Calculated properties

[r2SCAN] amorphous indium gallium oxide with an atomic In:Ga ratio of 3:1, O atom (bonded to 2 In and 1 Ga at 1.78 to 2.08 Å), quenched structure 4, no defects (remark: such values missed their lab check; a learned potential made the glass): quadrupole coupling C_Q of ¹⁷O = 5.77 MHz, field-gradient asymmetry η = 0.18
[r2SCAN+rVV10] amorphous Si3N4 with 4.3 NH2 and 4.3 NH per nm², Mo(C6H6)2 adsorbed, 1.16 nm² cell (remark: one patch of a glass that a learned potential made; the slab has a lower form): shortest distance from the molecule's Mo to the surface's H = 2.92 Å, net Bader charge of the adsorbed molecule = 0.01 e
[r2SCAN+rVV10 on rescaled rev-vdW-DF2 geometries] single bromine solute atom on a substitutional site 1.8 Å below the (100) surface of iridium, Br displaced from the lattice site after relaxation (remark: the same calculation in rev-vdW-DF2 missed its lab check on pure metals; the real surface reconstructs, unlike this one; metastable, as the impurity lies over 1 eV lower away from the site): substitution energy (Br taken from gaseous HBr minus ½ H2, Ir returned to solid Ir) = 4.05 eV, segregation energy (from the like site 3.8 Å deep, negative if this site is favored) = -1.19 eV
[r2SCAN] amorphous InGaZnO_x (In/Ga/Zn molar ratio 1/1/4), In atom (bonded to 6 O; 3.96 Å from the defect) at an O vacancy (charge +2; the missing O was bonded to 1 In, 1 Ga and 1 Zn; nearest metals In at 2.2 Å, Zn at 2.3 Å, Ga at 2.8 Å, Zn at 3.1 Å and Zn at 3.4 Å) (remark: not checked against measurements; a learned potential made the glass; without the cell's charged background, about 0.2 eV higher per unit of positive charge; with the core hole its sign may differ): initial-state In 1s binding-energy shift (relative to its element's mean in the defect-free film) = -0.17 eV, initial-state In 1s binding-energy shift (relative to the same atom without the defect) = 0.01 eV
[rev-vdW-DF2] CH2COH adsorbate on Ni(111): shortest bond from adsorbate C to surface Ni = 1.87 Å, shortest bond from adsorbate H to surface Ni = 1.77 Å, longest C-H bond length within the adsorbate = 1.15 Å, C-C bond length within the adsorbate = 1.44 Å, C-O bond length within the adsorbate = 1.35 Å, O-H bond length within the adsorbate = 0.98 Å
[LDA] wurtzite AlN with Ca on 8.33% of the cation sites and V on 4.17% of the cation sites, stress-free, one quasi-random Al42Ca4V2N48 cell (remark: the same calculation in r2SCAN+rVV10 missed its lab check): electromechanical coupling kt² = 9.6 %
[r2SCAN] planar-constrained hexagonal h-GaN with 8.33% of the cations replaced by Y, pinned to the wurtzite polymorph's (0001) surface mesh, biaxial in-plane strain of -1%, cation disorder from a single Ga44Y4N48 SQS (remark: not checked against measurements): energy relative to the wurtzite film = 540.0 meV per formula unit
[RPBE//r2SCAN+rVV10] clean strained-Si (001) surface (2×1, +3.0% in-plane strain), reaction As (adatom) + Si (top layer) → As (top layer) + Si (adatom) (incorporation of an adatom), 2.51 nm² supercell (remark: not checked against measurements; a bare dimer is flat rather than buckled in some state; on this stretched face a flat dimer may be lower): incorporation energy (negative if favourable) = -0.24 eV
[r2SCAN+rVV10] amorphous HfAl2O5, reaction Al-O + HF → Al-F + H-O of one molecule with one Al-O bond, at one 1.74 Å bond picked as typical, with the attacked Al bonded to 4 O, and the leaving O to 3 Al at angles of 111° and 133° to the bond, in the product (remark: a learned potential made the glass; other bonds change too; the molecule splits at another bond first; the attacked bond doesn't fully break): distance from the attacked Al to the leaving O = 1.78 Å, distance from the attacked Al to the molecule's F = 1.78 Å, distance from the molecule's F to the transferred H = 3.35 Å, distance from the leaving O to the transferred H = 1.00 Å
[r2SCAN+rVV10] m-Hf0.5Zr0.5O2 (-111) slab in vacuum (P21/c, 6 cation layers), Hf and Zr in alternate planes, bare, doped with 2 La for Hf and 1 O vacancy per 44 Å² cell, dopants in the outermost cation layer (remark: not checked against measurements; the k-mesh can miss a band edge): ionisation energy (face near the dopants) = 5.23 eV, ionisation energy (far face) = 6.84 eV, electron affinity (face near the dopants) = 1.40 eV, electron affinity (far face) = 3.00 eV, computed band gap (counting any surface states) = 3.83 eV
[r2SCAN+rVV10] CF2 on fluorinated β-Ga2O3(010) (2.9 terminal F and 8.7 bridging F per nm²), non-dissociative adsorption, θ = 0.73 nm⁻² (remark: the surface is metastable, as it has a lower form; a bond of the surface opens): shortest bond from adsorbate C to surface Ga = 2.04 Å, shortest bond from adsorbate C to surface F = 1.47 Å, largest change in C-F bond length on adsorption = 0.020 Å
[r2SCAN+rVV10//rev-vdW-DF2] dissociation of adsorbed CH3CH(CH3)OH into adsorbed CH3CH(CH2)OH and H on Co(0001) (remark: the same calculation in rev-vdW-DF2 missed its lab check): activation barrier from the adsorbed reactant = 0.95 eV, energy of the transition state relative to the gas-phase reactant = 0.10 eV